Computed values

1. La3YLu2O9 (P3m1): MS-PBEl (remark: doubtful: it includes the strain energy of another functional's geometry) heat of formation -3.4 eV atom⁻¹
2. Mn4CoCu7Al4 (P-43m): r2SCAN (remark: doubtful: it includes the strain energy of another functional's geometry) heat of formation -0.2 eV atom⁻¹
3. Sc3As2Se (P-3m1): HSE06 (remark: doubtful: it includes the strain energy of another functional's geometry) heat of formation -1.7 eV atom⁻¹
4. H2GaCl5 (P1): r2SCAN (remark: doubtful: it includes the strain energy of another functional's geometry) heat of formation -0.9 eV atom⁻¹
5. TaNb3Pt8 (Immm): PBEsol heat of formation -0.7 eV atom⁻¹
6. Co3PtNi2 (I4_1/amd): r²SCAN-L (remark: doubtful: it includes the strain energy of another functional's geometry) heat of formation 0.0 eV atom⁻¹
7. TaMo2Se4Te2 (P3m1): r²SCAN+D3(BJ) heat of formation -0.6 eV atom⁻¹
8. Pt3AgCu4 (Pmm2): PBEsol heat of formation -0.1 eV atom⁻¹
9. Nb2Ag (Fmmm): PET-OMAD-S (machine-learned potential) heat of formation 0.1 eV atom⁻¹
10. TiWMoSe6 (P3m1): rVV10 heat of formation -0.7 eV atom⁻¹
11. Fr3K2AgSbP (R3m): PET-MAD-S 1.6 (machine-learned potential) heat of formation -0.4 eV atom⁻¹
12. HfTi5Ga4 (P4/m): PBEsol heat of formation -0.4 eV atom⁻¹
13. SrPd2Si2 (P4/nmm): HSE06 heat of formation -0.8 eV atom⁻¹
14. SrY2S4 (P2/m): HSE06 heat of formation -2.3 eV atom⁻¹
15. Pt6PbAl (P4/mmm): r²SCAN-L heat of formation -0.4 eV atom⁻¹
16. ZrTi4Te10 (P-3m1): r²SCAN+D3(BJ) heat of formation -0.9 eV atom⁻¹
17. Fe4CoRh (F-43m): r2SCAN heat of formation 0.1 eV atom⁻¹
18. AgSc2CSn (P4/mmm): r2SCAN heat of formation -0.4 eV atom⁻¹
19. Au2CdGeSe4 (Amm2): PBEsol heat of formation -0.1 eV atom⁻¹
20. CeZrSbO6 (P312): PBEsol heat of formation -2.7 eV atom⁻¹
21. chromium aluminium carbide (Cr2AlC) (R3m): LDA (remark: doubtful: it includes the strain energy of another functional's geometry) heat of formation -0.2 eV atom⁻¹
22. Ba2IrZnS6 (Fm-3m): MACE-MPA-0 (machine-learned potential) heat of formation -0.8 eV atom⁻¹
23. ZnSnSe (P3m1): OFR2 heat of formation -0.2 eV atom⁻¹
24. Mn3Fe3PdNi (Cmcm): MS-PBEl (remark: doubtful: it includes the strain energy of another functional's geometry) heat of formation 0.0 eV atom⁻¹
25. ZrNiAuSi2 (I-4m2): r²SCAN+rVV10 heat of formation -0.6 eV atom⁻¹
26. Y2Au2ZnHg2 (P-1), P-1-ordered, unlike-pair fraction 75%: PBEsol heat of formation -0.6 eV atom⁻¹
27. V2Ni7 (C2/m): PBEsol (remark: doubtful: it relaxed to a cell whose proportions differ from the given one's by over 8%) heat of formation -0.1 eV atom⁻¹
28. Pt4Cu2InGa (I4/mmm): HSE06 (remark: doubtful: it includes the strain energy of another functional's geometry) heat of formation -0.6 eV atom⁻¹
29. Cu6AlGe (P4/mmm): rMS-RPBEl (remark: doubtful: it includes the strain energy of another functional's geometry) heat of formation -0.1 eV atom⁻¹
30. Nb3WCo8Al4 (Pm-3m): MACE-MPA-0 (machine-learned potential) heat of formation -0.4 eV atom⁻¹
31. TiMoS2Te2 (P-6m2): RPA@r²SCAN (remark: doubtful: it includes the strain energy of another functional's geometry) heat of formation -0.8 eV atom⁻¹
32. CsMg2Sn2As3 (Pmmm): PET-MAD-S 1.6 (machine-learned potential) heat of formation -0.3 eV atom⁻¹